Task: estimate the PET-OMAD-S (machine-learned potential) result for Pt4Si3Ge (R3m) (remark: without LO-TO splitting).
Answer: highest phonon wavenumber at q = 0 (without LO–TO splitting) 332 cm-1